Crystal	Space group	System	Theory	Remark	Equilibrium activation energy Q for diffusion via Ru vacancies in the Ru-rich limit, measured from its lowest-energy site [eV]	Al-rich equilibrium activation enthalpy of diffusion via V_Ru, with its most stable site as the zero of energy [eV]
ruthenium aluminide	Pm3̄m, cubic	Sb impurity, Δμ_i ≤ 0 and vacancy E_f ≥ 0 as the only bounds on the rich limits, no limits from other compounds	RPBE on r2SCAN geometries	the same calculation in r2SCAN missed its lab check; may not be converged with the cell's size; this route is in doubt	5.49	2.40